DFT results

Compound, Space group, Case, Theory, Remark, Result
ScInGa2Al3N7, Cm, -, MACE-MPA-0 (machine-learned potential), -, transverse speed of sound in a polycrystal 4.054 km/s; elastic Debye temperature 586.3 K
TaNb₃Mo₄, "Pmmm, no. 47", "neutral Nb vacancy (site 1 of 2), 32-atom supercell", r2SCAN+SOC, -, density of states within about 0.4 eV of the Fermi level 0.766 states/eV per atom
CdHg₂STe₂, "Imm2, no. 44", "Au-on-Hg substitution (next to 4 Te), 1/10 substitution", mBEEF, doubtful: it includes the strain energy of another functional's geometry, substitution energy 0.55 eV
Sc₃ZnN, "R-3c, no. 167", -, DFT (PBEsol), -, lattice constant a 6.136 Å; lattice constant c 15.08 Å; density 4.341 g/cm³; mean distance to the nearest neighbour 2.307 Å; mean distance from Zn to its 3 nearest neighbours 2.766 Å
MgPb₂S₃, "P-3m1, no. 164", -, GW (G₀W₀@PBEsol), -, calculated band gap 0.79 eV
Zr₆AuSn₂, "P31m, no. 157", "neutral Zr vacancy (13-fold site), 27-atom supercell", DFT (PBEsol), -, density of states within about 0.4 eV of the Fermi level 1.066 states/eV per atom
YAu2Al2, I4/mmm, "(100) surface, 8.2 Å film", DFT-LDA, -, work function 4.35 eV
BaBeAsH, "P3m1, no. 156", -, SevenNet-l3i5 (machine-learned potential), -, shear modulus (Hill average) 27.30 GPa; Young's modulus (Hill average) 70.70 GPa; elastic constant C11 113.6 GPa; elastic constant C12 44.50 GPa; elastic constant C13 37.42 GPa; elastic constant C33 69.08 GPa
Fe₂CoNi, "Pmmm, no. 47", -, BEEF-vdW, -, density of states within about 0.4 eV of the Fermi level 1.053 states/eV per atom; spin polarisation near the Fermi level -43.34 %; largest spin moment on one atom 2.558 μB
CaZnAsCl, "R-3m, no. 166", -, r2SCAN+D4, -, hole mass (harmonic mean over directions) 0.335 m_e
BaBOF3, P21/c, "Ge substituting for B, 1 in 8", HSE06 hybrid DFT, -, lattice constant a 4.724 Å; lattice constant b 15.98 Å; lattice constant c 4.424 Å; mean distance from the doped site to its 4 nearest neighbours 1.846 Å; change in volume per atom 3.902 %
Hf6In2S, Fm-3m, "(111) surface, 21.0 Å film", DFT (PBEsol), -, surface energy 2.08 J/m2